Crystal  System  Theory  Remark  Result  expt.
film of amorphous Ge0.9Al0.1O1.67N0.19 on Si  -  r2SCAN meta-GGA  a learned potential made the glass; this method failed its lab check  gate insulator density ρ_ins 3.701 g/cm³; optical dielectric constant of the insulator 2.806  -
I-42d CuGaTe2(110) on I-42d AgInSe2(110)  -  r2SCAN+rVV10  -  work of separation 0.98 J/m²; shortest interatomic distance across the interface 2.41 angstrom; dipole at the interface -0.23 eV  -
film of amorphous Dy0.6Hf0.4O1.7 on GaN  -  dielectric-dependent PBE0  a learned potential made the glass; 4f levels left out  calculated band gap of the dielectric 6.061 eV  -
film of amorphous Ta0.8Hf0.2O2.4 on 4H-SiC  -  dielectric-dependent PBE0  a learned potential made the glass  calculated band gap of the dielectric 5.756 eV  -
Ni2Ga3–diamond(111) interface  -  r2SCAN meta-GGA  -  interface energy 3.85 J/m²  -
amorphous HfO2 covered by CoMo  -  r2SCAN meta-GGA  a learned potential made the glass  vacuum WF of the gate electrode with the dielectric removed 4.127 eV; unrelaxed interfacial separation energy per unit area 2.607 J/m²  -
AlF3(10-14)/Na4OI2(001) stack  -  r2SCAN+rVV10 with HSE06 band edges  -  valence band offset Ev(AlF3) − Ev(Na4OI2) -7.18 eV; conduction band offset Ec(AlF3) − Ec(Na4OI2) -0.16 eV  -
Ni substituting for Co at the type-B CoSi2(111)/Si(111) interface  1.95 × 10¹⁴ atoms per square centimeter  HSE06 hybrid DFT  the contact is strongly strained; an idealized interface; the same calculation in r2SCAN failed its lab check  E_seg (relative to bulk CoSi2) 0.62 eV  -
MgCN2(01-12) grown on monoclinic BiVO4(110)  -  r2SCAN+rVV10  -  work of separation 0.44 J/m²; shortest interatomic distance across the interface 2.20 angstrom; interfacial dipole energy 0.41 eV  -
ScPd3(110) grown on Sc2Se3(001)  -  r2SCAN+rVV10  -  shortest interatomic distance across the interface 2.66 angstrom; interfacial dipole energy 0.05 eV  -
P63/mmc Ti2AlN(0001) on R3m InSe(0001)  -  r2SCAN+rVV10  -  shortest interatomic distance across the interface 2.45 angstrom; interfacial dipole energy -0.19 eV  -
Nb2AlC–SiGe(100) interface  -  r2SCAN meta-GGA  -  interface energy 0.66 J/m²  -
RuO2–BeTe(110) interface  -  r2SCAN meta-GGA  -  interface energy -3.97 J/m²  -
palladium impurity on the Ti site at the C49 TiSi2(131)/Si(111) interface  1.3 × 10¹⁴ atoms per square centimeter  HSE06 hybrid DFT  another sort of site lies lower; a nearly equal site gives another shift; an idealized interface; the same calculation in r2SCAN failed its lab check  relative energy E_rel on a lattice site in the 1st atomic plane of Si (main interface site taken as zero) -0.32 eV; relative energy of the impurity substituting for Ti in the first C49-TiSi2 atomic layer, referenced to the main interface site -0.02 eV; impurity energy on the titanium sublattice deep inside C49-TiSi2, measured from the main interface site 1.81 eV  -
largely disordered Mg3Ba on amorphous Al2O3  -  r2SCAN meta-GGA  a learned potential made the glass; this method failed its lab check  effective gate work function φm,eff 3.038 eV  -
interstitial sodium at the interface between SiO2 and Si(001), in a structural model that includes a dimer  1.69 × 10¹⁴ atoms per square centimeter  HSE06 hybrid DFT  energies inside the insulator are largely the cost of charging the slab; an idealized interface; this method failed its lab check  energy of an interstitial in bulk Si relative to the main interface site 2.88 eV; energy at an interstitial site in the interface with respect to the main interfacial site 0.00 eV  -
ScPt–β-Ga2O3(001) interface  -  r2SCAN with HSE06 band edges  this method failed its lab check  φBn -0.02 eV; φBp 4.21 eV  -
2D heterostructure arsenene/SnSb2Te4  -  r2SCAN+rVV10  -  areal binding energy 13.50 meV Å⁻²; vertical distance between the layers 3.614 angstrom; interface dipole potential step 0.037 eV  -
CoGa on GaAs(110)  -  r2SCAN with HSE06 band edges  this method failed a lab check: a barrier's change between two contacts on one III–V crystal; this method failed a lab check: a barrier's change between two nitrides or other such compounds on Si or Ge  φBn 0.81 eV; φBp 0.41 eV  CoGa on GaAs: Schottky barrier for electrons 0.76 eV (n-type)
AgAlS2(101) covered by Zr3Al3C5(0001)  -  r2SCAN+rVV10 with HSE06 band edges  this method failed a lab check: a barrier's change between two metals on one substrate  φBn 1.09 eV; φBp 2.10 eV  -
Mg(OH)2(0001) grown on single-layer MoTe2  -  r2SCAN+rVV10  this method missed its lab check  out-of-plane static permittivity of the film's bulk crystal 4.10; bulk ε∞,zz of the film material (z along the film normal) 2.56  -
F-43m BP(111)B on F-43m SiC(111)A, fit 4  -  r2SCAN+rVV10  -  work of separation 6.22 J/m²; shortest interatomic distance across the interface 1.76 angstrom; dipole at the interface 1.37 eV  -
La2Ni3 on 4H-SiC(0001)  -  r2SCAN with HSE06 band edges  this method failed its lab check  φBn 1.19 eV; φBp 1.95 eV  -
Al0.9375Ga0.0625P/Al0.25Ga0.75P on GaP(001)  -  HSE06 + spin-orbit coupling  -  conduction band offset Ec(Al0.25Ga0.75P) − Ec(Al0.9375Ga0.0625P) 0.431 eV; valence band offset Ev(Al0.9375Ga0.0625P) − Ev(Al0.25Ga0.75P) -0.408 eV; calculated band gap of Al0.9375Ga0.0625P 2.203 eV; calculated band gap of Al0.25Ga0.75P 2.226 eV  -